| Compound | Space group | Theory | Result |
|---|---|---|---|
| hexagonal Ir₃VZr₂ | P6₃/mmc | r²SCAN | average Bader charge of Zr 1.66 e; average Bader charge of V 1.05 e; average Bader charge of Ir -1.46 e |
| rhombohedral FeCuBi₂O₆ | R3 | r2SCAN+U | total magnetic moment per atom 0.30 μB/atom |
| PtCu5Au6 | Immm | r²SCAN | Pt 5d orbital occupancy per atom 9.3; platinum 5d band centre (filled states only, Fermi level at zero) -2.68 eV; Cu 3d orbital occupancy per atom 9.8; copper 3d band centre (filled states only, Fermi level at zero) -2.44 eV; Au 5d orbital occupancy per atom 9.7; gold 5d band centre (filled states only, Fermi level at zero) -4.73 eV |
| orthorhombic Al₁₀Fe₂Tb | Cmcm | r²SCAN | Fermi-level DOS projected onto Tb 5d orbitals (per eV per Tb atom) 0.34; Fermi-level DOS projected onto Fe 3d orbitals (per eV per Fe atom) 0.69; Fermi-level DOS projected onto Al 3p orbitals (per eV per Al atom) 0.14 |
| CsFePO4·6H2O | P1 | r2SCAN+U | electron DOS mass mde 0.33 m_0; conduction-band effective DOS at 300 K 4.7e+18 cm⁻³; E(next same-spin CB) − E(lowest CB) 0.22 eV; opposite-spin CB edge relative to the overall CB minimum 0.08 eV; hole DOS mass mdh 23 m_0; valence band effective density of states Nv at 300 K 2.8e+21 cm⁻³ |
| hexagonal Al₃CuRhNiZr₃ | P6̄ | r²SCAN | worst-axis resistivity scaling figure of merit ρ0 × λ 165 ×10⁻¹⁶ Ω m² |
| orthorhombic AuKS₅ | Ibam | r²SCAN | energy separation between the two highest valence bands 0.00 eV |
| orthorhombic GaMg | Cmcm | r²SCAN | absorptive part of the interband relative permittivity at 0.5 eV 13; absorptive part of the interband relative permittivity at 0.75 eV 8.8; absorptive part of the interband relative permittivity at 1 eV 8.7; absorptive part of the interband relative permittivity at 1.25 eV 8.5; absorptive part of the interband relative permittivity at 1.5 eV 8.9; absorptive part of the interband relative permittivity at 2 eV 21 |
| tetragonal Hf₂ScGe₂ | P4/mbm | r²SCAN | plasma frequency 2.55 eV; vF,rms 2.91 ×10⁵ m/s; ρλ 23.8 ×10⁻¹⁶ Ω m²; lowest plasma frequency ωp 2.38 eV; Drude plasma energy (maximum over directions) 2.85 eV; product of resistivity and electron mean free path along the most favourable axis 19.1 ×10⁻¹⁶ Ω m² |
| rhombohedral Ti₄ZrN₂ | R3̄m | r²SCAN | average Bader charge of Zr -0.13 e; average Bader charge of Ti 1.01 e; average Bader charge of N -1.95 e |
| tetragonal MgY₄Se₅ | I4/m | r²SCAN | second-order elastic constant C16 22.8 GPa |
| La4AuAsS2 | P2/m | r2SCAN+rVV10 | Vzz at the As nucleus 1.26 ×10²¹ V/m²; EFG asymmetry parameter η at the As site 0.58; As quadrupolar coupling magnitude 9.47 MHz; max. NQR freq. (As) 4.99 MHz |
| monoclinic C₁₄H₂F₁₀N₂ | P2₁/c | HSE | calculated bandgap energy 3.29 eV |
| hexagonal GaMn₂N | P6₃/mmc | r²SCAN | N 2p orbital occupancy per atom 4.3; nitrogen 2p band centre (filled states only, Fermi level at zero) -5.74 eV |
| tetragonal Zn₉Pd₂Ba | I4₁/amd | r²SCAN | CIELAB lightness 85; CIE 1976 a* coordinate 0.00; yellowness (b*) 5; C* (CIELAB color) 5 |
| orthorhombic La₄AsP₃ | Cmmm | r2SCAN+rVV10 | density of states at the Fermi energy 0.017 per eV per atom |
| orthorhombic Bi₃TlO₄Br₂ | Amm2 | r²SCAN | Bi 6p orbital occupancy per atom 1.4; occupied Bi 6p band center relative to the valence band maximum -3.75 eV; O 2p orbital occupancy per atom 5.0; occupied O 2p band center relative to the valence band maximum -3.00 eV; Br 4p orbital occupancy per atom 5.5; occupied Br 4p band center relative to the valence band maximum -1.84 eV |
| monoclinic UBa₂Rb₃S₆ | C2/m | r2SCAN+rVV10 shifted to the HSE06 gap | lowest photon energy with direct absorption coefficient α_dir ≥ 1 μm⁻¹ 3.33 eV; calculated blueshift of the absorption onset from the bandgap 0.61 eV; lowest photon energy with direct absorption coefficient α_dir ≥ 10 μm⁻¹ 3.72 eV; optical absorption coefficient for vertical transitions at a wavelength of 589 nm 0.00 per μm; theoretical maximum power conversion efficiency of a 0.5 μm thick solar cell from direct absorption 2.2 % |
| tetragonal Pd₆MnTe | P4/mmm | r²SCAN | density of states at the Fermi level with spin-orbit coupling 0.64 per eV per atom |
| cubic Cu₅Y | F4̄3m | r²SCAN | bulk elastic modulus 121 GPa |
| tetragonal InZnHf₂ | I4/mmm | r²SCAN | density of states at the Fermi level with spin-orbit coupling 0.68 per eV per atom |
| triclinic TiMn₃Ca₄O₁₀ | P1 | r2SCAN+U | average Bader charge of Ca 1.59 e; average Bader charge of Mn 1.65 e; average Bader charge of Ti 2.23 e; average Bader charge of O -1.35 e |
| orthorhombic CuY₂B₂ | Cmmm | r²SCAN | Vzz at the Y nucleus 6.57 ×10²¹ V/m²; EFG asymmetry parameter η at the Y site 0.24; Vzz at the Cu nucleus -0.63 ×10²¹ V/m²; EFG asymmetry parameter η at the Cu site 0.47; Cu quadrupolar coupling magnitude 3.35 MHz; max. NQR freq. (Cu) 1.73 MHz |
| trigonal SnNpTlBr₆ | P3̄1c | r2SCAN+rVV10 | total magnetic moment per atom 0.44 μB/atom |